Simulation summary

Compound	Space group	System	Method	Remark	IP [eV]
Mg2Pb2SnS5	R-3m	(11-20) surface, 7.9 Å film	TASK	-	5.01
rhombohedral Se2Te	No. 166	2D slab, 5 layers	TPSS	-	5.48
monoclinic CaMg5Se6	No. 12	(010) surface, 11.7 Å film	HSE06	-	5.68
trigonal Ge3SeTe2	No. 156	(11-20) surface, 8.2 Å film	HSE06	-	5.16
tetragonal CdKNaS4Sn	No. 82	(100) surface, 7.0 Å film	SCAN+rVV10	-	6.16
trigonal As2Ge2KNa	No. 156	(11-20) surface, 5.7 Å film	HSE03	-	3.56
Sc6TaO12	R-3	(11-20) surface, 9.2 Å film	r2SCAN	-	5.51
tetragonal Fr4HfTe4	No. 121	(110) surface, 10.9 Å film	HSE06	-	4.32
Ca2Ti3O8	C2/m	(110) surface, 5.2 Å film	BEEF-vdW	-	6.92
monoclinic BiCa2Pd2	No. 15	(100) surface, 9.7 Å film	r2SCAN+SOC	-	2.88
trigonal S3Sc2	No. 164	2D slab, 1 layer	r2SCAN+D3(BJ)	-	7.37
BaAlSiF	P4/nmm	(100) surface, 4.2 Å film	r2SCAN+D4+SOC	-	3.75
tetragonal LaNbO4	-	(101) surface, 9.7 Å film	HSE06	-	6.29
orthorhombic AuLaS2	No. 51	(001) surface, 5.8 Å film	HSE06	-	4.83
In2STe	-	phosphorus at the sulfur position (P_S) in a sheet, 1 in 9	r2SCAN+rVV10	doubtful	5.85
tetragonal Al2AsBi	No. 122	(110) surface, 10.6 Å film	LDA	-	4.98